Relaxed structures from a DFT study of Cd on Al's site at the Al core of the 30° Shockley partial in AlP (F-43m)

They can include metastable forms and reference structures, such as a clean host or a free molecule. Learned potentials proposed many of the starting structures, and made any amorphous part.

The defect in the perfect supercell (Al287CdP288, charge +1, net moment 2 μB), relaxed in r2SCAN with forces of up to 0.12 eV/Å left:
576
Lattice="20.1282 -18.9771 0 20.1282 18.9771 0 0 0 15.4947" pbc="T T T"
P 20.13 -16.603 0
Al 22.366 -15.817 0.001
P 15.657 -13.435 0.001
P 22.361 -13.445 0.001
Al 24.597 -12.659 0.001
Al 17.895 -12.648 0.001
P 11.183 -10.277 -0.001
P 17.892 -10.277 0.001
P 24.592 -10.287 0.003
Al 13.42 -9.487 0
Al 20.129 -9.488 0.001
Al 26.828 -9.498 0.003
P 13.42 -7.115 -0.001
P 20.128 -7.117 0.001
P 26.812 -7.125 0.015
Al 8.947 -6.326 -0.001
Al 15.656 -6.325 0
Al 22.364 -6.326 0.001
Al 29.053 -6.338 0.01
P 8.947 -3.955 -0.001
P 15.657 -3.953 0
P 22.368 -3.954 0.001
P 29.084 -3.96 0.002
P 35.788 -3.941 0
Al 4.474 -3.164 -0.001
Al 11.183 -3.165 -0.001
Al 17.894 -3.163 0
Al 24.605 -3.165 0.001
Al 31.315 -3.14 0.011
P 4.473 -0.794 -0.001
P 11.183 -0.793 -0.001
P 17.894 -0.792 -0.001
P 24.605 -0.792 0.001
P 31.31 -0.763 0.014
P 38.026 -0.783 0
Al 0.006 0.003 0
Al 6.71 -0.005 0
Al 13.419 -0.003 -0.001
Al 20.13 0 -0.001
Al 26.841 -0.002 0
Al 33.553 0.012 0.002
P 6.707 2.366 0
P 13.418 2.371 -0.001
P 20.129 2.372 -0.001
P 26.84 2.371 0
P 33.55 2.384 0.002
Al 8.944 3.153 0.001
Al 22.366 3.163 -0.001
Al 29.074 3.166 0.001
Al 35.789 3.17 0.001
P 8.94 5.524 0.001
P 29.075 5.538 -0.001
Al 11.175 6.317 -0.001
Al 24.601 6.326 -0.001
Al 31.311 6.328 0
P 11.171 8.69 0
Al 13.409 9.475 0.006
Al 26.837 9.489 -0.002
Al 15.665 12.663 0.007
Al 17.897 15.823 -0.001
P 13.476 11.821 0.143
Al 19.012 -15.813 1.937
P 19.009 -13.441 1.938
P 25.717 -13.447 1.938
Al 21.245 -12.653 1.938
Al 14.539 -12.648 1.938
P 14.537 -10.276 1.937
P 21.242 -10.282 1.939
P 27.951 -10.285 1.939
Al 10.065 -9.488 1.936
Al 16.775 -9.487 1.938
Al 23.478 -9.492 1.94
P 10.066 -7.116 1.935
P 16.774 -7.115 1.937
P 23.472 -7.12 1.942
P 30.188 -7.12 1.946
Al 12.302 -6.326 1.936
Al 19.011 -6.325 1.938
Al 25.706 -6.327 1.948
P 5.592 -3.955 1.935
P 12.302 -3.954 1.936
P 19.012 -3.954 1.937
P 25.722 -3.955 1.939
P 32.43 -3.948 1.946
Al 7.829 -3.166 1.936
Al 14.539 -3.164 1.936
Al 21.249 -3.163 1.937
Al 27.96 -3.166 1.935
Al 34.667 -3.156 1.937
P 1.121 -0.789 1.937
P 7.828 -0.794 1.937
P 14.538 -0.791 1.936
P 21.249 -0.791 1.937
P 27.958 -0.792 1.939
P 34.668 -0.784 1.938
Al 3.358 -0.001 1.937
Al 10.064 -0.005 1.937
Al 16.775 -0.002 1.935
Al 23.485 -0.001 1.936
Al 30.189 0.014 1.948
Al 36.906 0.005 1.936
P 3.355 2.37 1.937
P 10.063 2.367 1.937
P 16.775 2.371 1.934
P 23.485 2.371 1.936
P 30.192 2.385 1.941
P 36.903 2.376 1.937
Al 5.591 3.158 1.937
Al 12.299 3.156 1.936
Al 19.011 3.162 1.935
Al 25.721 3.162 1.936
Al 32.431 3.169 1.939
P 12.297 5.529 1.937
P 19.01 5.535 1.933
P 25.72 5.534 1.936
P 32.43 5.541 1.938
Al 7.824 6.319 1.937
Al 14.536 6.311 1.936
Al 21.246 6.326 1.934
Al 27.955 6.327 1.936
P 14.54 8.682 1.948
P 21.246 8.698 1.933
P 27.956 8.699 1.935
Al 10.058 9.485 1.938
Al 16.771 9.49 1.932
Al 23.483 9.489 1.934
P 16.79 11.863 1.948
P 23.485 11.86 1.933
Al 19.024 12.658 1.936
Al 25.721 12.651 1.935
P 19.014 15.028 1.936
Al 21.251 15.817 1.935
Al 32.425 -6.324 1.976
P 20.129 -16.604 3.874
Al 22.365 -15.816 3.874
P 15.655 -13.439 3.874
P 22.363 -13.444 3.874
Al 17.892 -12.65 3.875
Al 24.599 -12.655 3.874
P 11.183 -10.277 3.873
P 17.89 -10.279 3.875
P 24.598 -10.283 3.875
Al 13.42 -9.486 3.874
Al 20.127 -9.489 3.876
Al 26.834 -9.492 3.875
P 13.42 -7.115 3.873
P 20.125 -7.117 3.876
P 26.832 -7.12 3.878
Al 8.948 -6.327 3.872
Al 15.656 -6.325 3.874
Al 22.36 -6.325 3.879
Al 29.068 -6.327 3.878
P 8.947 -3.955 3.872
P 15.657 -3.953 3.873
P 22.366 -3.954 3.876
P 29.075 -3.954 3.877
P 35.785 -3.949 3.874
Al 4.476 -3.163 3.873
Al 11.184 -3.165 3.873
Al 17.894 -3.164 3.873
Al 24.603 -3.163 3.875
Al 31.309 -3.157 3.878
P 4.474 -0.792 3.873
P 11.184 -0.793 3.873
P 17.894 -0.792 3.872
P 24.602 -0.791 3.875
P 31.311 -0.784 3.878
P 38.022 -0.788 3.873
Al 0.002 0.002 3.873
Al 6.711 -0.003 3.873
Al 13.419 -0.004 3.873
Al 20.13 -0.001 3.873
Al 26.838 -0.001 3.875
Al 33.549 0.005 3.875
P 6.709 2.369 3.874
P 13.419 2.369 3.873
P 20.13 2.371 3.871
P 26.838 2.372 3.875
P 33.548 2.376 3.874
Al 8.945 3.158 3.874
Al 15.656 3.155 3.872
Al 22.366 3.162 3.872
Al 29.072 3.168 3.877
Al 35.785 3.166 3.874
P 8.944 5.531 3.874
P 15.658 5.527 3.875
P 22.366 5.534 3.871
P 29.074 5.54 3.875
Al 11.179 6.321 3.873
Al 17.892 6.324 3.87
Al 24.602 6.325 3.872
Al 31.311 6.329 3.874
P 11.179 8.694 3.875
P 17.893 8.697 3.871
P 24.602 8.697 3.871
Al 13.413 9.485 3.874
Al 20.13 9.489 3.87
Al 26.838 9.489 3.872
P 13.424 11.857 3.903
P 20.136 11.86 3.874
P 26.84 11.86 3.871
Al 15.656 12.658 3.874
Al 22.372 12.653 3.871
P 22.367 15.024 3.872
Al 17.895 15.818 3.873
Al 19.011 -15.813 5.81
P 19.01 -13.442 5.811
P 25.718 -13.445 5.811
Al 21.246 -12.653 5.811
Al 14.538 -12.649 5.81
P 14.537 -10.277 5.81
P 21.245 -10.281 5.811
P 27.953 -10.282 5.811
Al 10.064 -9.487 5.81
Al 16.774 -9.487 5.811
Al 23.481 -9.491 5.812
P 10.065 -7.116 5.81
P 16.773 -7.116 5.811
P 23.481 -7.119 5.813
P 30.187 -7.118 5.814
Al 12.302 -6.326 5.81
Al 19.008 -6.325 5.812
Al 25.716 -6.327 5.813
Al 32.419 -6.319 5.811
P 5.593 -3.954 5.809
P 12.302 -3.954 5.81
P 19.012 -3.953 5.811
P 25.721 -3.955 5.814
P 32.428 -3.948 5.813
Al 7.829 -3.165 5.809
Al 14.538 -3.164 5.81
Al 21.248 -3.162 5.812
Al 27.957 -3.164 5.813
Al 34.666 -3.159 5.811
P 1.12 -0.79 5.81
P 7.829 -0.793 5.81
P 14.539 -0.792 5.81
P 21.248 -0.791 5.811
P 27.957 -0.791 5.813
P 34.667 -0.787 5.811
Al 3.356 -0.001 5.81
Al 10.065 -0.003 5.81
Al 16.776 -0.005 5.809
Al 23.484 0 5.812
Al 30.192 0.003 5.813
Al 36.904 0.003 5.81
P 3.355 2.371 5.81
P 10.064 2.369 5.81
P 16.777 2.366 5.808
P 23.483 2.372 5.811
P 30.193 2.376 5.812
P 36.903 2.375 5.81
Al 5.591 3.16 5.81
Al 12.3 3.158 5.81
Al 19.012 3.16 5.808
Al 25.719 3.162 5.811
Al 32.43 3.166 5.81
P 12.299 5.531 5.81
P 19.012 5.533 5.807
P 25.719 5.534 5.81
P 32.429 5.538 5.81
Al 7.825 6.322 5.81
Al 14.536 6.319 5.808
Al 21.248 6.324 5.808
Al 27.954 6.328 5.81
P 14.539 8.691 5.808
P 21.249 8.696 5.807
P 27.956 8.7 5.81
Al 10.06 9.486 5.811
Al 16.773 9.489 5.806
Al 23.485 9.488 5.808
P 16.781 11.861 5.807
P 23.489 11.859 5.807
Al 19.016 12.655 5.807
Al 25.724 12.651 5.808
P 19.012 15.026 5.809
Al 21.25 15.816 5.809
P 20.129 -16.604 7.747
Al 22.366 -15.816 7.747
P 15.655 -13.439 7.747
P 22.364 -13.444 7.747
Al 17.892 -12.65 7.747
Al 24.6 -12.655 7.747
P 11.183 -10.277 7.747
P 17.891 -10.278 7.747
P 24.599 -10.283 7.748
Al 13.42 -9.486 7.747
Al 20.127 -9.489 7.747
Al 26.834 -9.493 7.748
P 13.419 -7.115 7.747
P 20.126 -7.117 7.748
P 26.834 -7.12 7.749
Al 8.947 -6.327 7.747
Al 15.656 -6.325 7.748
Al 22.361 -6.325 7.747
Al 29.07 -6.328 7.75
P 8.947 -3.955 7.746
P 15.657 -3.953 7.747
P 22.367 -3.954 7.749
P 35.786 -3.95 7.746
Al 4.476 -3.163 7.746
Al 11.183 -3.165 7.747
Al 17.894 -3.164 7.748
Al 31.311 -3.159 7.749
P 4.475 -0.792 7.746
P 11.183 -0.793 7.746
P 17.894 -0.792 7.748
P 24.603 -0.791 7.749
P 31.312 -0.786 7.749
P 38.022 -0.788 7.747
Al 0.002 0.001 7.746
Al 6.711 -0.002 7.746
Al 13.419 -0.004 7.747
Al 20.13 -0.001 7.748
Al 26.838 -0.001 7.75
Al 33.549 0.004 7.747
P 6.71 2.369 7.747
P 13.419 2.369 7.746
P 20.129 2.372 7.747
P 26.839 2.371 7.749
P 33.548 2.376 7.747
Al 8.945 3.159 7.746
Al 15.657 3.154 7.744
Al 22.366 3.162 7.748
Al 29.072 3.167 7.746
Al 35.786 3.166 7.747
P 8.944 5.532 7.747
P 15.659 5.524 7.74
P 22.365 5.534 7.747
P 29.074 5.539 7.747
Al 11.18 6.321 7.746
Al 17.893 6.323 7.743
Al 24.601 6.325 7.747
Al 31.311 6.329 7.746
P 11.18 8.694 7.747
P 17.894 8.696 7.742
P 24.601 8.697 7.746
Al 13.415 9.484 7.742
Al 20.13 9.489 7.743
Al 26.838 9.489 7.747
P 13.425 11.856 7.719
P 20.14 11.86 7.739
P 26.839 11.86 7.747
Al 15.658 12.656 7.741
Al 22.373 12.653 7.743
P 22.368 15.024 7.745
Al 17.895 15.818 7.746
P 29.076 -3.955 7.752
Al 24.603 -3.163 7.75
Al 32.435 -6.331 9.648
Al 19.012 -15.813 9.683
P 19.009 -13.441 9.683
P 25.717 -13.446 9.684
Al 21.246 -12.653 9.683
Al 14.539 -12.648 9.683
P 14.537 -10.276 9.684
P 21.243 -10.281 9.684
P 27.952 -10.285 9.684
Al 10.064 -9.488 9.684
Al 16.775 -9.486 9.684
Al 23.479 -9.492 9.683
P 10.065 -7.116 9.684
P 16.774 -7.115 9.684
P 23.476 -7.12 9.684
P 30.194 -7.121 9.683
Al 12.301 -6.326 9.684
Al 19.011 -6.325 9.685
Al 25.71 -6.327 9.679
P 5.592 -3.955 9.683
P 12.302 -3.954 9.684
P 19.012 -3.954 9.685
P 25.723 -3.955 9.688
P 32.433 -3.954 9.683
Al 7.828 -3.165 9.683
Al 14.538 -3.164 9.684
Al 21.249 -3.163 9.686
Al 27.962 -3.167 9.691
Al 34.669 -3.158 9.683
P 1.122 -0.789 9.682
P 7.828 -0.794 9.683
P 14.538 -0.791 9.684
P 21.249 -0.791 9.685
P 27.959 -0.793 9.687
P 34.668 -0.785 9.683
Al 3.358 -0.001 9.683
Al 10.064 -0.005 9.683
Al 16.775 -0.002 9.684
Al 23.485 -0.001 9.686
Al 30.19 0.009 9.678
Al 36.906 0.005 9.683
P 3.355 2.37 9.683
P 10.063 2.367 9.682
P 16.774 2.37 9.684
P 23.484 2.371 9.685
P 30.193 2.382 9.684
P 36.904 2.376 9.683
Al 5.591 3.159 9.683
Al 12.299 3.157 9.683
Al 19.01 3.163 9.683
Al 25.72 3.162 9.685
Al 32.431 3.169 9.682
P 12.298 5.529 9.682
P 19.009 5.535 9.683
P 25.72 5.534 9.684
P 32.43 5.54 9.683
Al 7.824 6.319 9.684
Al 14.538 6.309 9.676
Al 21.246 6.326 9.682
Al 27.955 6.327 9.684
P 14.542 8.676 9.666
P 21.245 8.698 9.683
P 27.956 8.698 9.684
Al 10.06 9.483 9.684
Al 16.771 9.489 9.678
Al 23.483 9.489 9.682
P 16.797 11.862 9.665
P 23.485 11.86 9.683
Al 19.026 12.655 9.675
Al 25.721 12.651 9.683
P 19.014 15.027 9.681
Al 21.251 15.817 9.682
P 13.478 11.819 11.492
P 20.13 -16.603 11.62
Al 22.366 -15.817 11.62
P 15.657 -13.435 11.62
P 22.361 -13.445 11.62
Al 24.597 -12.659 11.62
Al 17.895 -12.648 11.62
P 11.183 -10.277 11.621
P 17.892 -10.277 11.621
P 24.593 -10.286 11.62
Al 13.42 -9.487 11.621
Al 20.129 -9.488 11.621
Al 26.829 -9.499 11.62
P 13.42 -7.115 11.621
P 20.128 -7.117 11.622
P 26.819 -7.125 11.616
Al 8.947 -6.326 11.62
Al 15.656 -6.325 11.621
Al 22.364 -6.325 11.623
Al 29.062 -6.339 11.617
P 8.947 -3.955 11.62
P 15.657 -3.953 11.621
P 22.368 -3.954 11.623
P 29.086 -3.962 11.628
P 35.788 -3.944 11.62
Al 4.474 -3.164 11.62
Al 11.183 -3.165 11.62
Al 17.894 -3.164 11.621
Al 24.605 -3.164 11.624
Al 31.319 -3.148 11.616
P 4.473 -0.794 11.62
P 11.183 -0.793 11.62
P 17.894 -0.792 11.621
P 24.605 -0.792 11.623
P 31.313 -0.769 11.615
P 38.026 -0.784 11.619
Al 0.006 0.003 11.618
Al 6.71 -0.005 11.62
Al 13.419 -0.003 11.621
Al 20.13 0 11.621
Al 26.841 -0.002 11.624
Al 33.554 0.011 11.619
P 6.708 2.366 11.62
P 13.419 2.37 11.62
P 20.129 2.372 11.621
P 26.839 2.371 11.622
P 33.55 2.384 11.619
Al 8.944 3.154 11.619
Al 15.655 3.16 11.621
Al 22.366 3.163 11.621
Al 29.074 3.165 11.622
Al 35.789 3.17 11.619
P 8.941 5.525 11.62
P 15.654 5.533 11.62
P 22.364 5.535 11.62
P 29.075 5.537 11.621
Al 11.176 6.318 11.619
Al 17.889 6.328 11.618
Al 24.601 6.326 11.62
Al 31.311 6.328 11.62
P 11.174 8.691 11.621
P 17.887 8.7 11.619
P 24.601 8.697 11.62
Al 13.414 9.477 11.598
Al 20.125 9.491 11.618
Al 26.837 9.489 11.62
P 20.129 11.862 11.619
P 26.839 11.86 11.62
Al 15.665 12.658 11.597
Al 22.366 12.652 11.62
P 22.365 15.023 11.619
Al 17.896 15.821 11.618
Al 19.021 -15.804 13.557
P 25.703 -13.461 13.558
P 19.013 -13.434 13.558
Al 14.539 -12.648 13.558
Al 21.25 -12.65 13.558
P 14.537 -10.276 13.558
P 21.245 -10.279 13.559
P 27.919 -10.322 13.559
Al 10.064 -9.488 13.557
Al 16.775 -9.487 13.558
Al 23.482 -9.49 13.559
P 30.055 -7.196 13.568
P 10.065 -7.116 13.557
P 16.774 -7.115 13.558
P 23.481 -7.119 13.56
Al 12.302 -6.326 13.558
Al 19.011 -6.325 13.559
Al 25.719 -6.327 13.561
Cd 32.418 -6.32 13.551
P 5.592 -3.955 13.556
P 12.302 -3.954 13.557
P 19.012 -3.954 13.558
P 25.725 -3.956 13.56
P 32.459 -3.796 13.568
Al 7.828 -3.165 13.557
Al 14.538 -3.164 13.558
Al 21.249 -3.163 13.559
Al 27.964 -3.168 13.561
Al 34.69 -3.11 13.555
P 1.118 -0.792 13.557
P 7.828 -0.794 13.557
P 14.538 -0.791 13.557
P 21.249 -0.791 13.558
P 27.961 -0.794 13.56
P 34.692 -0.742 13.558
Al 3.355 -0.005 13.557
Al 10.064 -0.004 13.557
Al 16.775 -0.002 13.557
Al 23.485 -0.001 13.558
Al 30.195 0.002 13.56
Al 36.925 0.027 13.557
P 3.349 2.364 13.557
P 10.063 2.368 13.557
P 16.775 2.37 13.557
P 23.485 2.371 13.558
P 30.195 2.377 13.559
P 36.913 2.394 13.557
Al 5.585 3.148 13.558
Al 12.299 3.159 13.557
Al 19.01 3.163 13.556
Al 25.72 3.163 13.558
Al 32.431 3.167 13.558
P 12.297 5.533 13.557
P 19.009 5.536 13.556
P 25.72 5.535 13.557
P 32.43 5.54 13.558
Al 7.809 6.294 13.558
Al 14.532 6.328 13.554
Al 21.245 6.327 13.556
Al 27.955 6.327 13.557
P 14.527 8.703 13.553
P 21.244 8.698 13.555
P 27.956 8.699 13.557
Al 10.019 9.447 13.556
Al 16.764 9.495 13.553
Al 23.482 9.489 13.556
P 16.765 11.867 13.553
P 23.485 11.86 13.556
Al 19.005 12.654 13.554
Al 25.721 12.651 13.556
P 19.01 15.026 13.556
Al 21.248 15.814 13.556
Al 15.655 3.16 15.492
P 15.654 5.534 15.491
P 22.365 5.535 15.493
Al 17.889 6.327 15.492
P 17.888 8.7 15.489
P 24.601 8.697 15.493
Al 20.125 9.49 15.491
P 20.129 11.862 15.49
P 26.839 11.86 15.493
Al 22.366 12.652 15.491
P 22.365 15.023 15.493
